With DFT (r2SCAN), we obtain for monolayer NbOBr2 in the NbOI2 structure (polar mode amplitude set to zero at the polar-phase cell parameters, biaxial strain -1%) (remark: not checked against measurements) an energy relative to the polar phase of 13.04 meV per 8-atom cell.